Calculations on Cl interface diffusion at the Cu(111) ∥ α-Al2O3(0001) CSL interface (Al-terminated) (matched at 13:4 surface cells, rotated by 13.9°, Al2O3 strained by -4.2% and -4.2%) with RPBE (remark: the same calculation in r2SCAN missed its lab check; an idealized interface; metastable, as the host can rebuild around the defect; the cell's two interfaces act on each other across the thin layer) yield a segregation energy from its most stable site in bulk Cu (negative if bound) of -2.28 eV.

With r2SCAN+rVV10, we obtain for the reaction SiH2Cl2 → SiH2Cl* + Cl* (dissociative adsorption) on bare Si(100), with buckled dimers (p(2×2)) (1.18 nm² cell) (remark: so low a frequency is only rough) a lower bound on the transition state's imaginary frequency of 49 cm-1.

Calculations on a nitrogen interstitial in W2C [P-31m] (most stable site, N taken from N2 gas) with PBEsol on rescaled r2SCAN geometries (remark: not checked against measurements; the lowest interstitial has a host atom off its site, which may take a high barrier to reach; in the undisturbed crystal it would dissolve less, bind to vacancies more strongly and perhaps move faster) yield a solution energy (without zero-point energy) of 0.60 eV and a solution energy (with zero-point energy from r2SCAN) of 0.62 eV.

With r2SCAN on HSE06 geometries, we obtain for the zirconium-iron pair (Zr_Ga–Fe_Ga) in monoclinic Ga2O3 (charge +1, spin 5/2, on the Ga site with 6 O at a mean 2.00 Å and the Ga site with 6 O at a mean 2.00 Å, about C1 symmetry, nucleus: O with 2 Ga at 1.84 to 1.95 Å and 1 Fe at 1.92 Å, 1.92 Å from the atom with the most spin) a quadrupole coupling eQVzz/h of ¹⁷O of 3.89 MHz and a net spin on the atom (in its Voronoi cell) of 0.179 electrons.

Calculations on ZnTe (F-43m) with Li on 1.56% of the Zn sites (2.8×10²⁰ cm⁻³) (periodic array of neutral dopants, at the undoped r2SCAN+rVV10 lattice, no spin-orbit coupling) with LAK on r2SCAN geometries (remark: not checked against measurements) yield a Fermi level below the valence band edge of 0.100 eV and a Fermi level below the conduction band edge of 2.235 eV.

Calculations on Rh(hfac)(CO)2* → Rh(CF3C(O)CC(CF3)O)(CO)2* + H* on Rh(211) with 5.6 CO nm⁻² preadsorbed (1.78 nm² cell, hfac: hexafluoroacetylacetonate) with rev-vdW-DF2 (remark: this method missed its lab check on clean surfaces' barriers; it binds differently on the clean surface) yield an energy of the transition state less that on the clean surface, both relative to the gas of 1.13 eV.

Calculations on the reaction N-AlMeCl* + NH2 → N-AlMe(NH2)* + Cl (ligand's substitution by a radical; following N-H* + AlMe2Cl → N-AlMeCl* + CH4; the grafted Al is bonded to one N and one NH2 of the surface) on AlN(10-10), with one NH2 on each top Al and one H on each top N (0.93 nm² cell) with r2SCAN+rVV10 (remark: so low a frequency is only rough) yield a lower bound on the transition state's imaginary frequency of 103 cm-1.

Calculations on an interstitial O atom near the interface of Al2O3 with Al0.25Ga0.75N(0001) (0.9 Å into the amorphous Al2O3 from interface 1, the Ga face, (0001), of Al0.25Ga0.75N against Al2O3, bonded to 3 Al at charge +1, bonded to 3 Al at charge -2) with HISS (remark: one site in one model; a metastable level in HSE06; the defect moves or rebonds away from this site; the same calculation in HSE06 missed its lab check) yield a transition level above valence band of Al0.25Ga0.75N (0/-1) of 2.71 eV.

Calculations on a chlorine interstitial in HfN [Fm-3m] (most stable site, Cl takes a site of N and pushes that atom out, Cl next to 4 N and 6 Hf, host N displaced off the lattice sites, Cl taken from HCl with release of H2) with r2SCAN+rVV10 on rescaled r2SCAN geometries (remark: not checked against measurements; the small cell strains the interstitial, raising its energy) yield a solution energy (without zero-point energy) of 8.25 eV and a solution energy (with zero-point energy from r2SCAN) of 8.27 eV.

With DFT-r2SCAN, we obtain for a Ga atom (bonded to 4 O; 3.38 Å from the defect) at interstitial H (charge +1; as a hydroxyl; nearest metals In at 2.4 Å, In at 2.4 Å, In at 3.0 Å, Ga at 3.1 Å and Ga at 3.1 Å) in a-In-Ga-O (cation ratio In:Ga = 2:1) (remark: such values missed their lab check; a learned potential made the glass) a quadrupole coupling C_Q of ⁷¹Ga of 15.4 MHz and a field-gradient asymmetry η of 0.54.

With r2SCAN+rVV10//rev-vdW-DF2, we obtain for Ni(tmeda)(C2H5)Cl adsorbed on Al-terminated NiAl(100) (tmeda: tetramethylethylenediamine) (remark: the same calculation in rev-vdW-DF2 missed its lab check; a bond is so stretched that an adsorbate may be little more than its pieces; a pose with a barely broken bond is lower; some starts fell apart, so it may be short-lived) a formation energy (against Ni(s), CH4(g), NH3(g), HCl(g) and H2(g)) of 5.31 eV.

With LAK on r2SCAN geometries, we obtain for a Ga atom (neighbours O at 1.83, 1.83, 1.86 and 1.88 Å; nearest metal Ga at 3.14 Å; 4.22 Å from the defect) at an O vacancy (charge +1; the missing O was bonded to 3 Ga; nearest metals Ga at 1.9 Å, Ga at 2.1 Å, Ga at 2.9 Å, Ga at 3.0 Å and Zn at 3.5 Å) in a-Ga-Zn-O (cation ratio Ga:Zn = 5:1) (remark: not checked against measurements; a learned potential made the glass; the isotropic part lacks core polarization; this form is never the stable one in HSE06) an isotropic ⁶⁹Ga hyperfine coupling of 47.0 MHz, a principal ⁶⁹Ga hyperfine value (smallest in size) of 44.8 MHz, a principal ⁶⁹Ga hyperfine value (middle in size) of 45.0 MHz and a principal ⁶⁹Ga hyperfine value (largest in size) of 51.2 MHz.

Calculations on a Zn atom (bonded to 4 O at 1.93 to 2.08 Å) in a-In-Zn-O (cation ratio In:Zn = 2:1) (defect-free, quenched sample 6) with r2SCAN with semicore states (remark: such values missed their lab check; a learned potential made the glass) yield a quadrupole coupling C_Q of ⁶⁷Zn of -23.9 MHz.

With ωB97X-D3(BJ), we obtain for the saddle point for the gas-phase In(CH3)3 + CH3SH → In(CH3S)(CH3)2 + CH4 protonolysis reaction (singlet path) a H-C distance (forming bond) of 1.54 Å and a H-C Mayer bond order (forming bond) of 0.31.

Calculations on Si-N bond breaking by H2PO4⁻(aq) in SiCN modeled as a Si(CH2SiH3)(OH)2-NHSiH3 cluster (3 further explicit waters, etchant at 1 mol/L, associative path) with r2SCAN-D4/SMD//B3LYP-D4 (remark: this method missed its lab check) yield a Gibbs energy of the reactant complex relative to the separated reactants (25 °C) of 6.1 kJ/mol, a Gibbs energy of the first transition state relative to the separated reactants (Si-O forms, 25 °C) of 54.3 kJ/mol, a Gibbs energy of the intermediate relative to the separated reactants (adduct, 25 °C) of 4.5 kJ/mol and a Gibbs energy of the product complex relative to the separated reactants (25 °C) of -38.4 kJ/mol.

Calculations on a metal-ferroelectric-metal stack of (001)-oriented Pca2_1 Hf0.5Zr0.5O2 and Si-terminated CoSi2(001) at zero bias (8 cation planes thick, ordered alloy, fluorite-type CoSi2 strained to fit the film, abrupt single-domain model, polarization counted from cubic fluorite, with 1/2 H added for each outermost cation at its top interface, polarized away from the top interface) with TASK on r2SCAN+rVV10 geometries (remark: not checked against measurements; the electrode is strained by up to 5.1%) yield a shift of the top interface's electron barrier from the stoichiometric interface's of -0.12 eV.